{"compound": "Ba3ZrO5", "space_group": "C2", "method": "r2SCAN", "formation energy from the elements [eV/atom]": -3.23}
{"compound": "TiMnH", "space_group": "Pmma", "system": "(011) surface", "method": "r2SCAN", "workfunction [eV]": 3.56}